Compound & Space group & Theory & Result \\
\hline
GeMoO5 & C2/m & r2SCAN+rVV10 & calculated smallest direct gap 2.22 eV \\
CsPaSe3 & P6_3/mmc & HSEsol & calculated smallest direct gap 1.46 eV; density ρ 5.88 g/cc; E_hull (compound itself excluded from the hull) -33 meV/atom \\
K2SrSi4 & Ima2 & hybrid DFT (HSE06) & calculated smallest direct gap 1.87 eV; calculated Eg^SOC 1.73 eV \\
Ra2PtO2 & I4/mmm & hybrid DFT (HSE06) & calculated smallest direct gap 1.97 eV \\